According to PBE0-D3(BJ)//ωB97X-D3(BJ), the gas-phase dissociative electron attachment e⁻ + PCl2(OiPr) → PCl2⁻ + OiPr (remark: not checked against measurements) has a thermochemical threshold energy at 0 K of 2.14 eV.
At the r²SCAN-D4//ωB97X-D3(BJ) level, electron-impact cracking of Ga(NH$_{2}$)$_{3}$ gas to Ga(NH$_{2}$)$_{2}$⁺ + NH$_{2}$ + 2e⁻ (remark: not checked against measurements) shows a thermochemical threshold energy at 0 K of 10.31 eV.
According to PBEsol ΔSCF on r²SCAN+rVV10 geometries, a Zr atom (bonded to 4 N, and to 2 O of the surface) of intact adsorbed Zr(NMe2)4 on Mo(110) with one threefold-site O atom per two top-layer Mo atoms (2×1 periodicity) (coverage 0.89 per nm²) (remark: not checked against measurements; partly dissociated, with a bond stretched by over 18%; less sure for a transition metal in a compound) has a core-level Zr 3d5/2 binding-energy shift (relative to Zr bonded to 4 N in gaseous Zr(NMe2)4, after adding the adsorbate-free surface's work function) of 0.73 eV.
At the optB88-vdW//rev-vdW-DF2 level, CH$_{2}$N* → HCN* + H* on Ru(10$\bar{1}$1) (remark: not checked against measurements) shows a reaction energy (each species adsorbed separately) of -0.19 eV.